Simulation summary

compound	space group	case	functional	remark	result
cubic boron arsenide	F-43m, no. 216	(110) facet, 15.3-Å-thick slab	HSE06@PBE	-	conduction band minimum below the vacuum level 4.4 eV
Sn5SSe4	R-3m	(11-20) surface, 8.4 Å film	DFT-PBEsol	-	conduction band minimum below the vacuum level 3.9 eV
TiGaAl	I41md	-	optB88-vdW	doubtful: the average over energy may be far from the value at the Fermi level itself, and can even change the other way	DOS near EF (about ±0.4 eV) 0.432 states/eV per atom
Sb4Se3Te3	-	Bi_Se (site 3 of 3) in a sheet, 1 out of 6	DFT-PBE	doubtful: the moment doesn't fit the electron count, so bands are partly filled on this k-mesh	M_tot per cell 0.784 μ_B; maximum atom-resolved spin moment 0.091 μ_B